Al substituting for Pb (site 1 of 3) in SrPb3Ti4O12 (Amm2) (1 in 6) was studied in r²SCAN+rVV10 (remark: doubtful: it relaxed to a cell whose proportions differ from the given one's by over 8%), where its calculated largest energy gap near the Fermi level equals 2.247 eV and its calculated highest occupied to lowest unoccupied eigenvalue gap equals 0.000 eV. SnSi7GeC (No. 8) was studied in DFT (PBEsol), where its E_form equals 0.18 eV per atom. A neutral V_Cu center in SrCu2Al3 (No. 63) (24-atom cell) was studied in r²SCAN+D3(BJ)-ATM+SOC, where its near-Fermi-level density of states (DOS, window half-width ≈ 0.4 eV) equals 0.277 states/eV per atom. A Br_Se center (site 1 of 4) in Sc2GeSe4 (No. 160) (1 in 16) was studied in rVV10, where its near-Fermi-level density of states (DOS, window half-width ≈ 0.4 eV) equals 0.234 states/eV per atom. Within HSE06 hybrid DFT, a neutral N_i center in Y5Rh2Pd (No. 69) (32-atom cell, from the pure elements) (remark: doubtful: it includes the strain energy of another functional's geometry) is found to have an E_form of -2.72 eV. Within MS1, the (101) surface of Mg2Rh3In (No. 123) (11.9 Å film) (remark: doubtful: it includes the strain energy of another functional's geometry) is found to have an E_surf of 1.88 J/m^2. CrCo2 (No. 63) was studied in HSE06 hybrid DFT, where its near-Fermi-level density of states (DOS, window half-width ≈ 0.2 eV) equals 0.629 states/eV per atom. An atomically thin sheet of AsP (No. 156) (2 layers) was studied in HISS (remark: doubtful: this k-mesh is coarse for a metal), where its EA equals 4.58 eV. La2AgAl7 (P-4m2) was studied in DFT (PBEsol), where its near-Fermi-level density of states (DOS, window half-width ≈ 0.4 eV) equals 0.381 states/eV per atom. Within HSE06 hybrid DFT, the (100) surface of ordered HgS0.4Te0.6 (No. 119) (4.4 Å film) (remark: doubtful: the cells may differ in a second way, such as a distortion that only some of them made, so their differences needn't come from the stated change) is found to have a calculated minimum direct energy gap of 1.577 eV. Within EAM (force field), Ta3Au2 (No. 139) (remark: doubtful: it relaxed to a cell whose proportions differ from the given one's by over 8%) is found to have a second-order elastic constant C44 of 65.05 GPa, a Poisson's ratio (Hill) of 0.375, a longitudinal wave velocity of the polycrystalline aggregate of 3.563 km s⁻¹, a polycrystalline transverse sound velocity of 1.595 km s⁻¹ and a Debye temperature (elastic) of 203.5 K. A neutral H_i center in Ag3GaAl2 (No. 59) (24-atom cell, from the pure elements) was studied in mBEEF (remark: doubtful: it includes the strain energy of another functional's geometry), where its E_form equals 1.02 eV.